NiWO4 in P2/c, (110) surface, 3.5 Å film by MACE-MPA-0 (machine-learned potential) (remark: not the ground state) => surface energy σ 1.0 J m-2
EuHg in Pm-3m, (110) surface, 8.1 Å film by hybrid DFT (HSE06) (remark: doubtful: it includes the strain energy of another functional's geometry) => surface energy σ 0.6 J m-2